Computed values

Compound	System	Functional	Remark	Core-electron binding energy shift ΔCEBE of O 1s from the O mean in the defect-free film [eV]
amorphous In-Ga-O with In:Ga = 3:1	O atom (neighbours In at 2.05 Å (which has 5 O), In at 2.08 Å (5 O), In at 2.12 Å (6 O)), quenched structure 5, no defects	LAK ΔSCF on r2SCAN geometries	not checked against measurements; a learned potential made the glass	-0.24
am-InGaZnO4	O atom (neighbours In at 2.11 Å (which has 6 O), In at 2.11 Å (5 O), In at 2.15 Å (6 O); 2.52 Å from the defect) at an O vacancy holding one H (charge -1; as H on metal; the missing O was bonded to 2 In and 2 Zn; nearest metals Zn at 1.8 Å, Zn at 2.0 Å, In at 2.1 Å, In at 2.6 Å and Zn at 3.8 Å)	r2SCAN ΔSCF	not checked against measurements; a learned potential made the glass; it may ionize in a larger cell; metals trap two of the electrons, and in HSE06 such forms are almost never as stable as charge +1; without the cell's charged background, about 0.2 eV higher per unit of positive charge	-0.98